Calculations on Hf$_{5}$Si$_{3}$ (I4/mcm) with DFT-r2SCAN yield an E$_{form}$ of -0.74 eV/atom. In experiments on Hf5Si3 (P63/mcm), the formation enthalpy is -133.5 kcal/mol (298 K).
Calculations on Zr$_{2}$AlSiSe$_{2}$ (P$\bar{4}$m2) with DFT-r2SCAN yield an E$_{form}$ of -1.12 eV/atom.
Calculations on CaZr4O9 (C2/m) with DFT-r2SCAN yield an E$_{form}$ of -3.59 eV/atom.
With DFT-r2SCAN, we obtain for AgY$_{2}$SiAs (R3m) an E$_{form}$ of -1.03 eV/atom.
With DFT-HSE06, we obtain for In15RhO24 (C2) an E$_{form}$ of -1.57 eV/atom.
Calculations on CoZnS$_{2}$ (I$\bar{4}$2d) with DFT-r2SCAN yield an E$_{form}$ of -0.73 eV/atom.
Calculations on NbBaCN (P4/nmm) with DFT-r2SCAN yield an E$_{form}$ of -0.82 eV/atom.
Calculations on Pb3InTe4 (Pm-3m) with DFT-r2SCAN yield an E$_{form}$ of -0.45 eV/atom.
With DFT-r2SCAN, we obtain for Cu$_{29}$Se$_{16}$ (Pm) an E$_{form}$ of -0.13 eV/atom.
With DFT-HSE06, we obtain for barium pyroarsenate (Ba$_{2}$As$_{2}$O$_{7}$) (Pnma) an E$_{form}$ of -2.16 eV/atom.
Calculations on H$_{6}$Si$_{2}$C$_{2}$O$_{3}$ (C2) with r²SCAN+rVV10 yield an E$_{form}$ of -1.20 eV/atom.
Calculations on MoRu2 (P63/mmc) with DFT-r2SCAN yield an E$_{form}$ of 0.06 eV/atom.